a trigonal Er<sub>2</sub>O<sub>2</sub>Se(0001)/orthorhombic PdF<sub>4</sub>(110) stack was studied in r2SCAN+rVV10, where its ideal work of separation equals 2.62 J m-2, its d<sub>min</sub> (film–substrate) equals 2.18 Å and its interface dipole equals -4.19 eV. a cubic YIr<sub>2</sub>(111)/monoclinic CuNbO<sub>3</sub>(021) stack was studied in r2SCAN+rVV10 (remark: this method failed a lab check: work of separation), where its ideal work of separation equals 2.41 J m-2. Within r2SCAN+rVV10, a rhombohedral GeTe(11-20)/tetragonal PtS(112) stack, coincidence cell 2 is found to have an ideal work of separation of 1.27 J m-2, a d<sub>min</sub> (film–substrate) of 2.37 Å and an interface dipole of -0.670 eV. Within r2SCAN+rVV10, CuZn(110) on TiO2(001) (anatase structure) (remark: this method failed a lab check: a work of adhesion's change between two substrates) is found to have an ideal work of separation of 0.860 J m-2, a work of adhesion (capped at twice the metal surface energy) of 0.865 J m-2 and a wetting angle θ of 118 deg. Within r2SCAN+rVV10, Pm-3m HfIr3(110) on R-3m Sb(0001), fit 2 is found to have an ideal work of separation of 3.15 J m-2, a d<sub>min</sub> (film–substrate) of 2.66 Å and a work function difference (HfIr<sub>3</sub> minus Sb) of 0.508 eV. I41/amd WB(001) on Fm-3m TiN(100) was studied in r2SCAN+rVV10, where its ideal work of separation equals 3.37 J m-2, its d<sub>min</sub> (film–substrate) equals 2.15 Å and its work function difference (WB minus TiN) equals 1.90 eV. C2/m MnPS3(001) on 4H SiC(10-10), fit 3 was studied in r2SCAN+rVV10, where its ideal work of separation equals 0.392 J m-2, its d<sub>min</sub> (film–substrate) equals 3.26 Å and its interface dipole equals -0.224 eV. F-43m InAs(110) on P42/nmc HfO2(001), fit 2 was studied in r2SCAN+rVV10, where its ideal work of separation equals 0.438 J m-2, its d<sub>min</sub> (film–substrate) equals 2.23 Å and its interface dipole equals -0.408 eV.